Calculated properties

DFT-r2SCAN predicts that Er$_{3}$BeCrS$_{7}$ (P6$_{3}$) (at 600 K) has a lattice contribution to the thermal conductivity of 0.97 W m-1 K-1, a lattice contribution to thermal conductivity in the isotopically pure limit of 0.98 W m-1 K-1, a lattice thermal conductivity at a grain size of 100 nm of 0.83 W m-1 K-1, a phononic thermal diffusivity of 0.47 mm²/s, a ρc_v of 2.06 MJ/(m³ K) and an anharmonic linewidth/frequency (heat-capacity-weighted, %) of 3.9. r²SCAN+rVV10 gives Ba$_{2}$ZnSb$_{2}$ (Ibam) a highest lattice vibrational frequency of 177 cm⁻¹, a phonon band center of 96 cm⁻¹, a Debye characteristic temperature from the first moment of the phonon spectrum of 184 K, a maximum phonon gap width Δω$_{max}$ of 0 cm⁻¹, a phonon zero-point energy E$_{ZP}$ of 17.8 meV per atom and a specific heat at constant volume at 298 K of 0.209 kJ/(kg K).